* gaseous WMe3, name: trimethyltungsten: ωB97X-D3(BJ) centre-to-ligand W–C distance 2.107 Å, smallest C–W–C valence angle 116 degrees, largest C–W–C bond angle 117 degrees
* m-ZrO₂, O vacancy defect next to a Mg-for-Zr substitution, in its lowest form at each charge: HSE06 (remark: not checked against measurements) relaxation volume ΔV_rel of the 0 charge state -2.0 Å³, strain derivative of the formation energy in charge state 0 under tensile biaxial strain in the (001) plane 48 meV/%, dE_f/dε (uniaxial stress ∥ [100], tensile ε > 0, q = 0) -13 meV/%
* amorphous Si4O5N2, one H2O molecule, at one cell's bottleneck, in a ring of 6 Si, 3 N and 3 O atoms, centred 1.77 Å from the nearest atom of the undisturbed glass, closest contact H to N 1.87 Å, at the transition state: r2SCAN+rVV10 (remark: a learned potential made the glass; for the intact gas, which may also react with the glass) harmonic vibrational frequency of the guest's 7th highest mode with the glass atoms frozen 330 cm^-1, harmonic vibrational frequency of the guest's 8th highest mode with the glass atoms frozen 220 cm^-1
* Si(100)-(2×1), with one H on each dimer atom, etch step (*Si)2(*SiH)SiF + HF(g) + HF(g) → (*Si)2SiF2 + *SiH2 + HF(g) (HF breaking the Si-Si dimer bond, with a second HF as the proton's relay), 1.18 nm² cell: RPBE//r2SCAN+rVV10 (remark: not checked against measurements; other bonds change too) E(adsorbed products) − E(separated reactants) 0.79 eV
* O vacancy with 2 added H atoms near the amorphous Al₂O₃/amorphous SiO₂ interface, 1.2 Å into the amorphous Al2O3 from interface 1: HSE06 (remark: one site in one model; a metastable level; the passivant doesn't stay bonded at the defect; includes a wider rearrangement of the stack; an unsure charge correction; this method missed its lab check) (+4/+3) charge transition level above the a-Al₂O₃ VBM 3.40 eV, (+3/+2) charge transition level above the a-Al₂O₃ VBM 1.55 eV
* SiH₃CH₂CHCH₂ adsorbed on the Co/Si-terminated CoSi(100) surface: RPBE//rev-vdW-DF2 (remark: the same calculation in rev-vdW-DF2 missed its lab check on binding energies; some starts fell apart, so it may be short-lived) G_ads (harmonic), 10 Pa, 200 °C 0.41 eV, G_ads (harmonic), 10 Pa, 300 °C 0.70 eV, G_ads (harmonic), 10 Pa, 400 °C 0.99 eV
* [GaF₄(H₂O)₂]- in aqueous media, octahedral, singlet: B3LYP-D4/C-PCM with no outer waters gallium–fluorine bond length 1.875 Å, r(Ga–O_water) 2.172 Å
* bare Si(001)-(2×1) surface, biaxial strain +3.0%, reaction Ga (adatom) + Si (top layer) → Ga (top layer) + Si (adatom) (an adatom's exchange into the top layer), 2.51 nm² cell: r2SCAN+rVV10 (remark: a bare dimer is flat rather than buckled in some state; on this stretched face a flat dimer may be lower) zero-point correction to the activation barrier -0.01 eV, ΔE_ZPE of the reaction 0.01 eV
* aqueous cleavage of the Sn-O bond of Sn(OH)3-OIn(OH)2(H2O) (a cluster model of an oxide of In, Ga, Zn or Sn, such as IGZO or ITO) by oxalic acid, 3 further explicit waters, etchant at 1 mol/L, a path on which the metal first binds the new group: ωB97M-V/C-PCM//B3LYP-D4 (remark: this method missed its lab check; the change with temperature is unreliable; the metal has fewer neighbors than in many solids, so may react far more easily than its film; the metal may hold too few waters; ωB97M-V's barriers on metals are below measured ones; forms with a further bridge, which can be much lower, were left out) log10(k_Eyring/s⁻¹) per bond at 80 °C with 1 mol/L etchant 1.8
* baddeleyite-type HfO₂, Ru-for-Hf substitution, charge -2, atom: O with 3 Hf at 2.11 to 2.20 Å and 1 Ru at 2.34 Å, 2.3 Å from the defect: PBEsol ΔSCF on r2SCAN geometries (remark: such values missed their lab check) oxygen 1s core-electron binding energy minus its value at the same site in the defect-free lattice -0.84 eV, O 1s binding energy minus its site-averaged value in the defect-free lattice -0.60 eV
* hydroxylated α-cristobalite SiO₂(101) (single silanols, 4.9 OH/nm²), band of the O-H stretch of hydrogen-bonded OH bonded to Si (one mode per cell) at the reacting site after the step O-HfCl3* + N2H4 → O-HfCl2(NHNH2)* + HCl (earlier: HfCl4 binds at O-H and loses Cl as HCl), 1.6 nm² cell: PBEsol (remark: such values missed their lab check in r2SCAN+rVV10; the product may have lower forms) harmonic frequency 2973 cm^-1
* gaseous Mo(acac)2, name: bis(acetylacetonato)molybdenum: ωB97M-V//ωB97X-D3(BJ) (remark: not checked against measurements; a ground state's spin is unsure) adiabatic EA (anion rearranges during geometry optimization) 0.54 eV, E(neutral) − E(anion) at the rearranged anion geometry 1.59 eV
* wurtzite ZnO with Na on 4.17% of the cation sites and Y on 4.17% of the cation sites, stress-free, one quasi-random Zn44Na2Y2O48 cell, single domain: r2SCAN+rVV10 electronic (clamped-ion) part of the piezoelectric coefficient e33 -0.63 C/m², internal-strain part of the piezoelectric stress constant e33 2.19 C/m², frozen-ion elastic constant C33 291 GPa
* a-InGaZnO₄ surface, no adsorbates, etch step HF(g) → F (on 1 In and 1 Zn) + H (on 1 O) (HF splitting its H-F bond, starting over In and O), 1.16 nm² cell: ωB97M-V//r2SCAN+rVV10 (remark: not checked against measurements; one patch of a glass that a learned potential made) reactant adsorption energy before reaction (negative means binding) -0.79 eV, reaction energy from the separated reactants to the product -1.70 eV
* amorphous In-Ga-O with In:Ga = 1:2, In atom (neighbours O at 2.03, 2.07, 2.09 and 2.13 Å; nearest metal Ga at 3.00 Å; 2.09 Å from the defect) at an O vacancy (charge +1; the missing O was bonded to 2 In and 2 Ga; nearest metals Ga at 1.8 Å, In at 2.1 Å, In at 2.2 Å, Ga at 2.5 Å and Ga at 3.8 Å): HSE06 on r2SCAN geometries (remark: not checked against measurements; a learned potential made the glass; this method's Ga and In couplings were 30 to 70% too small in two measured radicals; the isotropic part lacks core polarization; this form is never the stable one in HSE06) isotropic part of the ¹¹⁵In hyperfine tensor 307 MHz, smallest-magnitude principal value of the ¹¹⁵In hyperfine tensor 282 MHz, principal ¹¹⁵In hyperfine coupling constant of intermediate magnitude 289 MHz, ¹¹⁵In HFCC (largest-magnitude principal component) 348 MHz
* H₂Se adsorbed on the bare (0001) facet of Ru, coverage 0.99 per nm², intact: r2SCAN+rVV10 (remark: this method missed its lab check; at best metastable, as a reacted form is lower in r2SCAN+rVV10) adsorption energy (negative if bound) -1.21 eV